Calculated properties

compound; system; method; result
gaseous SiH2(nBu)⁺; singlet, cation of: butyldihydridosilicon; ωB97X-D3(BJ); "Hirshfeld atomic charge of Si 0.57 e; Hirshfeld charge q per single-atom H ligand on the central Si -0.02 e; Hirshfeld charge on the butyl ligand 0.46 e"
gaseous SiH2(iPr)⁻; singlet, anion of: dihydrido(isopropyl)silicon; ωB97X-D3(BJ); "Hirshfeld atomic charge of Si -0.32 e; Hirshfeld charge q per single-atom H ligand on the central Si -0.16 e; Hirshfeld partial charge of the i-Pr group -0.36 e"